First-principles data

At the ωB97M-V//ωB97X-D3(BJ) level, gaseous Fe(C4H6)(CO)2 (name: (butadiene)dicarbonyliron) shows a Fe 3d character of the added electron's orbital in the geometry-optimised anion of 48 %, a C 2p character of the added electron's orbital in the geometry-optimised anion of 32 %, an O 2p character of the added electron's orbital in the geometry-optimised anion of 16 %, a proportion of the additional electron's orbital in the relaxed negative ion not described by the free atoms' occupied shells of 4 % and a root-mean-square radius of the excess electron's orbital at the optimized anion geometry of 1.7 Å. According to ωB97M-V//ωB97X-D3(BJ), gaseous FeCl(CO) (name: carbonylchloroiron) (remark: spin-contaminated) has a Fe 3d character of the added electron's orbital in the geometry-optimised anion of 55 %, a Fe 4s character of the added electron's orbital in the geometry-optimised anion of 42 % and a root-mean-square radius of the excess electron's orbital at the optimized anion geometry of 1.5 Å. At the ωB97M-V//ωB97X-D3(BJ) level, gaseous FeCpCl(CO)2 (name: dicarbonylchloro(cyclopentadienyl)iron) shows a Fe 3d character of the added electron's orbital in the geometry-optimised anion of 66 %, a C 2p character of the added electron's orbital in the geometry-optimised anion of 16 %, a Cl 3p character of the added electron's orbital in the geometry-optimised anion of 12 % and a root-mean-square radius of the excess electron's orbital at the optimized anion geometry of 1.6 Å. At the ωB97M-V//ωB97X-D3(BJ) level, gaseous FeF2(CO) (name: carbonyldifluoroiron) (remark: spin-contaminated) shows a Fe 3d character of the added electron's orbital in the geometry-optimised anion of 40 %, a C 2p character of the added electron's orbital in the geometry-optimised anion of 31 %, an O 2p character of the added electron's orbital in the geometry-optimised anion of 18 %, a F 2p character of the added electron's orbital in the geometry-optimised anion of 7 %, a proportion of the additional electron's orbital in the relaxed negative ion not described by the free atoms' occupied shells of 4 % and a root-mean-square radius of the excess electron's orbital at the optimized anion geometry of 1.6 Å.